First-principles data

Nb5Ru2Bi2 (I4/mmm) by a learned potential, on a structure that the potential relaxed and DFT didn't -> V_MLIP (MLIP-relaxed geometry, not DFT-relaxed) 19.60 Å3/atom, E_f (MLIP energy and geometry, not DFT-relaxed) -0.086 eV atom⁻¹, ML-potential decomposition energy (negative if stable, structure relaxed by the potential and not by DFT) 110 meV/atom